Simulation summary

α-cristobalite SiO$_2$(101) with 4.9 single Si-OH groups per nm², reaction O-SiH2(NHtBu)* + OH → O-SiH2(OH)* + NHtBu (ligand's substitution by a radical; following O-H* + SiH2(NHtBu)2 → O-SiH2(NHtBu)* + tBuNH2; the grafted Si is bonded to one O of the surface), 1.63 nm² cell | r2SCAN+rVV10 | zero-point vibrational contribution to the energy of reaction, from isolated reactants to isolated products 0.04 eV